## amorphous InGaZnO4 (cooled at 270 K/ps), O atom (bonded to 3 In and 1 Zn at 1.97 to 2.21 Å), defect-free, quenched sample 7
LAK on r2SCAN geometries results
remark: such values missed their lab check; a learned potential made the glass
¹⁷O quadrupole coupling constant (C_Q): 1.92 MHz